DFT results

Within GGA-PBEsol, gallium incorporated on the nickel sublattice (next to 6 Cu and 6 Ni) in Co1 Cu3 Ni2 in P3m1 (25% Ga substitution) (remark: doubtful) is found to have an electronic DOS in a window of about ±0.4 eV centered on the Fermi energy of 0.803 states/eV per atom, a spin polarisation near the Fermi level of -47.22 % and a net spin magnetic moment per cell of 4.477 Bohr magnetons.

Within GGA-PBEsol, zirconium incorporated on the aluminum sublattice in Al1 In3 O6 in R3 (1 out of 4) (remark: doubtful: it includes the strain energy of another functional's geometry) is found to have a substitution energy of -0.7 eV.